orthorhombic CoCuAl2 (Imm2); hybrid DFT (HSE06); D(E) averaged from about 0.2 eV below to about 0.2 eV above EF: 0.219 states/eV per atom; avg. Fermi velocity vF: 7.362 10⁵ m/s; Hill shear modulus: 56.97 GPa; Young's modulus (Voigt–Reuss–Hill average): 152.1 GPa; Poisson's ratio νH in the Hill approximation: 0.335; polycrystalline longitudinal sound velocity: 6.184 km/s